1. adsorbate-free Cu(111), Ge atom (in Ge2H5; bonded to 3 H and Ge) of reacted Ge2H6 (split into Ge2H5 (on Cu) and H (on Cu)), 1.14 nm⁻² coverage: RPBE ΔSCF on r2SCAN+rVV10 geometries (remark: its lab check passed, but had no case like this; a 3p hole stands in for the 3d one; other products may be lower) core-level Ge 3d5/2 binding energy (from the Fermi level, calibrated to one measured line) 29.73 eV
2. amorphous indium-zinc oxide (2:1 In:Zn), O atom (bonded to 4 In; 2.60 Å from the defect) at an O vacancy (charge +2; the missing O was bonded to 3 In and 1 Zn; nearest metals Zn at 1.9 Å, In at 2.3 Å, In at 2.6 Å, In at 2.7 Å and In at 3.2 Å): r²SCAN (remark: not checked against measurements; a learned potential made the glass; without the cell's charged background, about 0.2 eV higher per unit of positive charge; with the core hole its sign may differ) initial-state O 1s binding-energy shift (relative to its element's mean in the defect-free film) 0.24 eV, initial-state O 1s binding-energy shift (relative to the same atom without the defect) 0.45 eV
3. hexagonal lanthanum sesquioxide, molybdenum replacing lanthanum: HSE lowest stable charge -2 e
4. transition state in the aqueous oxidation of the Ge-Ge bond of GeH3-GeH3 (a cluster model of germanium) by HO2⁻, 3 further explicit waters, etchant at 1 mol/L, one-step oxidation; at this point: 2 Ge-O bonds form, Ge-Ge breaks, O-O breaks and H transfer: ωB97M-V/SMD//B3LYP-D4 (remark: probably too high, as this functional overestimates saddles with a long O-O bond) Ge-Ge Wiberg bond order (bond to the leaving group) 0.70, intrinsic atomic orbital charge on the central Ge 0.34 e, intrinsic atomic orbital charge on the leaving Ge 0.39 e, Ge-O Wiberg bond order (forming bond) 0.30
5. amorphous Si<sub>3</sub>N<sub>4</sub> surface with 4.3 NH<sub>2</sub> nm⁻² and 4.3 NH nm⁻², reaction N-[C4H8O]* + RuCp2 → N-Ru(C5H5)* + [C4H8O]C5H5* (RuCp2 = bis(cyclopentadienyl)ruthenium) at a full inhibitor layer of butanal (bound by butanal → C4H8O*; 0.9 per nm²), 1.16 nm² of surface per supercell: r2SCAN+rVV10 (remark: not checked against measurements; its edge-sharing tetrahedra may be unusually reactive; one patch of a glass that a learned potential made; the slab has a lower form) reaction energy (from the separated reactants to the adsorbed products) 1.74 eV
6. 4H-carborundum, arsenic replacing silicon neighboring a missing silicon atom, 4H polytype, charge -1, spin 1, on the quasi-cubic site of Si and the quasi-cubic site of Si, about C1 symmetry, nucleus: Si with 4 C at 1.83 to 1.90 Å, 4.92 Å from the atom with the most spin: DD-PBE0 on HSE06 geometries (remark: the isotropic part lacks core polarization) isotropic ²⁹Si hyperfine coupling a 15.1 MHz, axial ²⁹Si hyperfine coupling b (A∥ = a + 2b) 0.18 MHz
7. amorphous indium gallium zinc oxide with an atomic ratio of In:Ga:Zn = 1:3:6, Zn atom (neighbours O at 1.94, 1.98 and 2.05 Å; nearest metal Ga at 2.55 Å; 1.72 Å from the defect) at an O vacancy (charge +1; the missing O was bonded to 1 Ga and 2 Zn; nearest metals Ga at 1.6 Å, Zn at 1.7 Å, Zn at 2.6 Å, Ga at 3.0 Å and Zn at 3.7 Å): r²SCAN (remark: a learned potential made the glass; this form is never the stable one in HSE06) net s spin on the atom (in its PAW sphere) 0.068 electrons, net p spin on the atom (in its PAW sphere) 0.070 electrons, net d spin on the atom (in its PAW sphere) 0.010 electrons
8. amorphous SiO<sub>2</sub> film surface with an areal OH density of 4.1/nm², reaction O-H* + SiH3(NSi2H6) → O-SiH2(NSi2H6)* + H2, in-plane cell area 1.45 nm², pressure of the gas 10 Pa: transition-state theory on HSE06-D3(BJ)//r2SCAN+rVV10 (remark: r2SCAN+rVV10 missed its lab check on sticking probabilities; one patch of a glass that a learned potential made; the slab has a lower form; with estimated vibrations) log10 of the rate constant of the reaction from the adsorbed state in s⁻¹ (250 °C) -3.0
9. c-CCHCHCHCH on RhAl(110) with mixed Al/Rh termination: RPBE//rev-vdW-DF2 (remark: the same calculation in rev-vdW-DF2 missed its lab check) formation energy (against CH4(g) and H2(g)) 7.43 eV
10. a Ge dangling bond (backed by two Ge and one Si) near the interface of SiO2 on relaxed Si0.25Ge0.75(001), 0.5 Å into the Si0.25Ge0.75 from interface 2, total charge 0, reaction: Ge• + H2O → Ge-OH + H: RPBE (remark: one path at one site in one model; the released atom ends up bonded, not free; not checked against measurements) energy of the initial state relative to the neutral dangling bond alone and H2O in the gas 0.36 eV, energy of the transition state relative to the neutral dangling bond alone and H2O in the gas 1.67 eV, energy of the final state relative to the neutral dangling bond alone and H2O in the gas 1.03 eV
11. aqueous-phase reaction of HF plus H<sub>3</sub>O⁺ with the zirconium silicate model cluster Zr(OH)<sub>3</sub>–OSi(OH)<sub>3</sub> that breaks the Zr–O bond, reactants plus 3 explicit H2O, preformed etchant complex conc. 1 M, incoming group attaches to the metal first: B3LYP-D4/C-PCM (remark: this method missed its lab check; the metal has fewer neighbors than in many solids, so may react far more easily than its film; the metal may hold too few waters; ωB97M-V's barriers on metals are below measured ones; forms with a further bridge, which can be much lower, were left out) Gibbs energy rise at 25 °C (between the two points that set ωB97M-V's barrier) 67.4 kJ/mol
12. MoCl<sub>2</sub>(ads) on Cl-precovered Mo(110) with an Cl areal density of 7.1 × 10^14 cm⁻², slab area 1.12 × 10⁻¹⁴ cm² per cell: rev-vdW-DF2 (remark: this method missed its lab check on clean surfaces; the layer rearranges into a higher form than its reference, and a lower one may exist) formation energy (against Mo(s), HCl(g) and H2(g)) -1.05 eV, change in adsorption energy from the clean surface (positive if weaker) 1.86 eV